DFT results

optB88-vdW//rev-vdW-DF2 gives the reaction chd* → cyclo[CH2CHCHCHCHCH]* + H* on Ru(0001) precovered with 2.9 tmm per nm² (1.02 nm² cell, chd: 1,3-cyclohexadiene, tmm: trimethylenemethane) (remark: the same calculation in rev-vdW-DF2 missed its lab check on clean surfaces' barriers; it binds differently on the clean surface) an energy of the transition state less that on the clean surface, both relative to the gas of 3.06 eV. RPBE//rev-vdW-DF2 gives MoCl₅* + Al* → MoCl₄* + AlCl* on Mo(321) (5.4 Al/nm² precoverage) (cell cross-section 1.11 nm^2) (remark: the clean surface was searched harder than the layer; the top lies below the separated reactants or products) an energy of the transition state less that on the clean surface, both relative to the gas of 1.85 eV.